DFT results

* La₄IrSe₂S (P2/m), point defect Vac_Ir⁰, calculated in a cell of 32 atoms: r²SCAN density of electronic states g(E) within roughly 0.4 eV on either side of the Fermi level 0.679 states/eV per atom
* ScRhSi3 (Cmmm): r²SCAN density of electronic states g(E) within roughly 0.4 eV on either side of the Fermi level 0.404 states/eV per atom
* B8 aluminum phosphide: r²SCAN-L density of electronic states g(E) within roughly 0.4 eV on either side of the Fermi level 0.173 states/eV per atom
* BaCuSn (P6₃/mmc), point defect Vac_Sn⁰, calculated in a cell of 24 atoms: r²SCAN density of electronic states g(E) within roughly 0.4 eV on either side of the Fermi level 0.583 states/eV per atom
* TaMoSi (P6̄2m): mBEEF density of electronic states g(E) within roughly 0.4 eV on either side of the Fermi level 0.374 states/eV per atom
* ordered Ta₀.₅Nb₀.₅C (P6̄m2), point defect Cr_Nb, site fraction 1/8: DFT-LDA density of electronic states g(E) within roughly 0.4 eV on either side of the Fermi level 0.446 states/eV per atom, spin polarisation near the Fermi level 4.13 %, highest spin moment of any atom 0.985 μ_B
* A15 niobium-germanium, point defect Pt_Ge, site fraction 1/8: r²SCAN density of electronic states g(E) within roughly 0.4 eV on either side of the Fermi level 0.954 states/eV per atom
* TaIrSi (Pnma): HSE12 density of electronic states g(E) within roughly 0.4 eV on either side of the Fermi level 0.145 states/eV per atom
* Zr3TaS8 (R-3m), neutral S vacancy (next to 1 Ta and 2 Zr), 24-atom cell: r²SCAN+SOC density of electronic states g(E) within roughly 0.4 eV on either side of the Fermi level 0.370 states/eV per atom
* CsCl-type IrAl, point defect Pd_Al, site fraction 1/16: r²SCAN density of electronic states g(E) within roughly 0.4 eV on either side of the Fermi level 0.207 states/eV per atom
* YScMn₂CSi₂ (Cm), Mn-site vanadium (site 1 of 2), site fraction 1/8: r²SCAN density of electronic states g(E) within roughly 0.4 eV on either side of the Fermi level 0.522 states/eV per atom, spin polarisation near the Fermi level -2.64 %, cell spin magnetic moment 11.99 μ_B, highest spin moment of any atom 2.191 μ_B
* SnPt3S5Te3 (P1), P substituting for Te (site 3 of 3), 1 in 6: optB88-vdW density of electronic states g(E) within roughly 0.4 eV on either side of the Fermi level 0.271 states/eV per atom
* C54-titanium disilicide, point defect Cd_Si, 25% Cd doping: WC density of electronic states g(E) within roughly 0.4 eV on either side of the Fermi level 0.754 states/eV per atom
* Ga2Al3N3P2 (R3m), Mg substituting for Al (next to 1 N), 1 in 12: HSE density of electronic states g(E) within roughly 0.4 eV on either side of the Fermi level 0.069 states/eV per atom
* Ni₃Sb₂As₂ (P2₁/c), point defect Co_Ni (8-fold site), site fraction 1/12: HSE density of electronic states g(E) within roughly 0.4 eV on either side of the Fermi level 0.353 states/eV per atom
* Ba2Cu4AsSb3 (C222), Pb substituting for Sb (4-fold site), 1 in 9: GGA-PBEsol density of electronic states g(E) within roughly 0.4 eV on either side of the Fermi level 0.330 states/eV per atom
* PtCoO₂ (R3̄m): optB88-vdW density of electronic states g(E) within roughly 0.4 eV on either side of the Fermi level 0.260 states/eV per atom
* ScPtPdNi (Pmmm), point defect Au_Pd, site fraction 1/8: GGA-PBEsol density of electronic states g(E) within roughly 0.4 eV on either side of the Fermi level 0.839 states/eV per atom, spin polarisation near the Fermi level -13.47 %, cell spin magnetic moment 1.897 μ_B, highest spin moment of any atom 0.202 μ_B
* Nb2Ru2Au (P4/mbm), neutral Nb-on-Au antisite, 30-atom cell: GGA-PBEsol density of electronic states g(E) within roughly 0.4 eV on either side of the Fermi level 0.756 states/eV per atom
* ordered Sn₀.₅Ge₀.₅ (R3m), point defect Vac_Sn⁰ (site 5 of 7), calculated in a cell of 42 atoms: DFT-LDA density of electronic states g(E) within roughly 0.4 eV on either side of the Fermi level 0.223 states/eV per atom
* TiAuZnGa (Pmmm), point defect Ag_Zn, site fraction 1/8: r²SCAN density of electronic states g(E) within roughly 0.4 eV on either side of the Fermi level 0.587 states/eV per atom
* NbMoN (P3m1): r²SCAN density of electronic states g(E) within roughly 0.4 eV on either side of the Fermi level 0.605 states/eV per atom
* CrB-type nickel monoboride, point defect C_B, 12.5% C doping: r²SCAN density of electronic states g(E) within roughly 0.4 eV on either side of the Fermi level 0.326 states/eV per atom
* Ti5GeSi2 (Fmmm), neutral N interstitial, 32-atom cell: GGA-PBEsol (remark: doubtful: it relaxed to a cell whose proportions differ from the given one's by over 8%) density of electronic states g(E) within roughly 0.4 eV on either side of the Fermi level 0.905 states/eV per atom